{"formula": "InGaZnO4 (amorphous, quench rate = 3 K/ps)", "case": "O atom (bonded to 1 In, 1 Ga and 1 Zn at 1.81 to 2.20 Å), defect-free, quenched sample 1", "xc": "LAK on r2SCAN geometries", "remark": "such values missed their lab check; a learned potential made the glass; the sign means little, as η is near 1", "¹⁷O quadrupolar coupling constant C_Q [MHz]": 4.15}